Simulation summary

ZrHfCu in P4/mmm, tetragonal | PET-OMat-S (machine-learned potential) (remark: without LO-TO splitting) | highest-frequency Γ mode without LO–TO splitting 193 cm-1
Pt₃PdIn₂ in P4/mmm, tetragonal | GGA-PBEsol (remark: without LO-TO splitting) | highest-frequency Γ mode without LO–TO splitting 184 cm-1